formula  space group  functional  energy of formation [eV per atom]
intermetallic Sr$_{3}$Cu$_{9}$Ga$_{2}$  Immm, No. 71  r2SCAN meta-GGA  -0.1
Tl$_{5}$IF$_{8}$  I$\bar{4}$, No. 82  r2SCAN meta-GGA  -1.8
titanium tantalum silicide (Ti$_{2}$TaSi$_{6}$)  C222, No. 21  r2SCAN meta-GGA  -0.5
MnSmTeO$_{6}$  Cc, No. 9  r²SCAN+U  -2.3
cadmium neptunium oxide (Cd$_{3}$NpO$_{6}$)  R$\bar{3}$, No. 148  r²SCAN+U  -2.0
ruthenium iridium gallium germanide (RuIrGaGe)  F$\bar{4}$3m, No. 216  r2SCAN meta-GGA  -0.3
intermetallic Ca$_{3}$PdPt$_{8}$  R3m, No. 160  r2SCAN meta-GGA  -0.8
Pt2GaTe3  P-3m1  r²SCAN+rVV10  -0.4
MgHPO$_{3}$·6H$_{2}$O  R3, No. 146  r²SCAN+rVV10  -1.4
strontium gallium tin hydride (SrGaSnH)  P3m1, No. 156  r2SCAN meta-GGA  -0.6
palladium zinc antimonide (Pd$_{3}$ZnSb)  P2$_{1}$/m, No. 11  r2SCAN meta-GGA  -0.4
intermetallic SrMg$_{6}$Zn$_{4}$  P$\bar{6}$m2, No. 187  r2SCAN meta-GGA  -0.1
intermetallic ZrIn$_{2}$Al  I$\bar{4}$m2, No. 119  r2SCAN meta-GGA  -0.3
intermetallic ScTiCoRh  P4mm, No. 99  r2SCAN meta-GGA  -0.7
C$_{11}$H$_{8}$ClN$_{5}$O$_{7}$  P$\bar{1}$, No. 2  r²SCAN+rVV10  -0.2
hafnium titanium telluride (HfTiTe$_{3}$)  P2$_{1}$/m, No. 11  r²SCAN+rVV10  -0.9